InGaAlAs3 (P3m1); SCAN0; calculated minimum direct band gap: 1.810 eV